| compound | symmetry | case | functional | remark | substitution energy [eV] |
|---|---|---|---|---|---|
| In<sub>2</sub>Ga<sub>6</sub>Se<sub>7</sub>S | - | tellurium replacing selenium (site 1 of 7) in a sheet, 1 in 14 | GGA-PBEsol | - | 0.56 |
| TiW | R3 | Ta substituting for W (12-fold site), 1 in 16 | r²SCAN | - | 0.08 |
| L12 TiPt3 | Pm-3m | La substituting for Ti, 1 in 8 | GGA-PBEsol | doubtful | 0.67 |
| coesite (SiO<sub>2</sub>) | - | lithium replacing silicon (site 1 of 2), 1 in 8 | GGA-PBEsol | - | 9.97 |
| hexagonal Nb | P6<sub>3</sub>/mmc | tantalum substitutional (16-fold site), 1 in 36 | r²SCAN | - | 0.03 |
| trigonal Ga<sub>5</sub>AlP<sub>5</sub>As | P3m1 | nitrogen replacing phosphorus (site 1 of 5), 1 in 15 | r²SCAN | - | 1.07 |
| trigonal HgSbP | P3m1 | sulfur replacing antimony, 1 in 9 | GGA-PBEsol | - | 0.56 |
| Ta3Al2C | P4132 | Hf substituting for Ta, 1 in 12 | r²SCAN+rVV10 | doubtful: it includes the strain energy of another functional's geometry | -0.23 |
| chalcopyrite CuBS<sub>2</sub> | - | indium replacing copper, 1 in 10 | GAM | doubtful: it includes the strain energy of another functional's geometry | 3.05 |
| gamma′-TaCo<sub>3</sub> | - | zirconium replacing cobalt, 1 in 24 | SevenNet-0 (machine-learned potential) | - | 0.68 |
| Mg3Cu8Zn | Cm | Ag substituting for Cu (site 3 of 4), 1 in 24 | HSE06 | doubtful: it includes the strain energy of another functional's geometry | 0.27 |
| cubic MnAu<sub>2</sub>Ga | Fm-3m | cadmium replacing gallium, 1 in 8 | r²SCAN+rVV10 | - | -0.13 |
| monoclinic Tl<sub>2</sub>PdHgCl<sub>6</sub> | C2/m | indium replacing thallium, 1 in 6 | GGA-PBEsol | - | 0.45 |
| trigonal TiSn<sub>3</sub>S<sub>6</sub>Te<sub>2</sub> | P3m1 | phosphorus replacing sulfur (site 3 of 6), 1 in 24 | r²SCAN+D3(BJ) | - | 1.79 |
| Mg4Cd4Se5Te3 | Pm | Na substituting for Mg (site 2 of 4), 1 in 8 | GGA-PBEsol | - | 1.41 |
| rhombohedral Mg<sub>4</sub>AuSn | R-3m | manganese replacing magnesium (10-fold site), 1 in 16 | r²SCAN+rVV10 | - | 0.63 |